We ran r²SCANh on sillenite Bi₁₂TiO₂₀ and found that its magnetic moment is 0.00 μB/atom.
When lanthanum gallogermanate (La₃Ga₅GeO₁₄) [P321] is calculated with r2SCAN, the magnetic moment is 0.00 μB/atom.
When DyMoO4Br [P-1] is calculated with r2SCAN (remark: 4f moments left out), the magnetic moment is 0.00 μB/atom.
We ran r2SCAN on Ca8N5 [C2/m] (remark: the magnetic order is undecided) and found that its magnetic moment is 0.06 μB/atom.
We ran r2SCAN on Li₄CaZn₂ [R3̄m] and found that its magnetic moment is 0.00 μB/atom.
When KSi2N3 [Cmc21] is calculated with r2SCAN, the magnetic moment is 0.00 μB/atom.
We ran r²SCAN+rVV10 on La₃CuSnSe₇ [P6₃] and found that its magnetic moment is 0.00 μB/atom.
When Sc₂GeSe [P4/mmm] is calculated with r²SCAN+rVV10, the magnetic moment is 0.00 μB/atom.
We ran HSE06 on HgGa4P4Se [R3m] and found that its magnetic moment is 0.00 μB/atom.
We ran r2SCAN on La₅Pb₃P [P6₃/mcm] and found that its magnetic moment is 0.00 μB/atom.
When Ti₄Co₇Ge₆ [Im3̄m] is calculated with r2SCAN, the magnetic moment is 0.06 μB/atom.
When CoCO3 [R-3c] is calculated with r2SCAN, the magnetic moment is 0.00 μB/atom.
When pseudocubic Si3P4 [P-43m] is calculated with r²SCANh, the magnetic moment is 0.00 μB/atom.
When CuCdAlTe₃ [Cm] is calculated with HSEsol, the magnetic moment is 0.00 μB/atom.
We ran r2SCAN on Lu₆WO₁₂ [R3̄] and found that its magnetic moment is 0.00 μB/atom.
We ran r²SCAN+U on orthorhombic ytterbium manganite (remark: the magnetic order is undecided) and found that its magnetic moment is 0.60 μB/atom.
When MgAs₂ [C2/m] is calculated with r2SCAN, the magnetic moment is 0.00 μB/atom.
We ran r²SCAN+rVV10 on KZnAs [P63/mmc] and found that its magnetic moment is 0.00 μB/atom.
We ran r2SCAN on Ca₃Cu₂O₅ [Immm] and found that its magnetic moment is 0.00 μB/atom.
When CdBeS₂ [I4̄2d] is calculated with HSEsol, the magnetic moment is 0.00 μB/atom.
We ran r²SCAN+U on alpha-Na₂Ti₃Cl₈ (remark: the magnetic order is undecided) and found that its magnetic moment is 0.15 μB/atom.
When barium tetrafluoroborate (Ba(BF₄)₂) [C2/m] is calculated with rev-vdW-DF2, the magnetic moment is 0.00 μB/atom.
When strontium gallium tantalate (Sr₂GaTaO₆) [I4/m] is calculated with r²SCANh, the magnetic moment is 0.00 μB/atom.
When double perovskite Sr₂CaTeO₆ is calculated with PBEsol, the magnetic moment is 0.00 μB/atom.